Computed values

Ba2BiSbO6 [Fm-3m, No. 225]
functional: r²SCAN
me*: 0.34 m0

BaGa4As4O13 [I-4, No. 82]
functional: r²SCAN
me*: 1.22 m0